When the (11-20) surface of NaLi4NBr2 (R-3m) (9.5 Å film) is calculated with r2SCAN, the surface energy σ is 0.34 J/m2.

When the (001) surface plane of rock-salt YSb (18.4-Å-thick slab) is calculated with HSE06, the vacuum work function is 4.15 eV.

We ran OFR2 on As substituting for Se in Cu3NbS3Se (R3m) (1 in 4) and found that its computed largest spacing between adjacent energy levels near the Fermi level is 1.437 eV and its computed HOMO-LUMO gap is 0.000 eV.

When the neutral V_Zn defect (site 4 of 5) in orthorhombic Zn8S4Se3Te (Pmm2) (calculated in a cell of 32 atoms) is calculated with LDA (remark: doubtful), the total spin moment per cell is 0.400 μ_B and the maximum spin magnetic moment on a single atom is 0.137 μ_B.